compound & space group & case & method & work function Φ [eV] \\
\hline
CuZn$_3$Ga (100) & Cmcm, #63 & 8.6 Å film & hybrid DFT (HSE06) & 4.55 \\